r2SCAN+D4 run on Si2Te (Cmcm, No. 63) finished: E_form = 0.00 eV/atom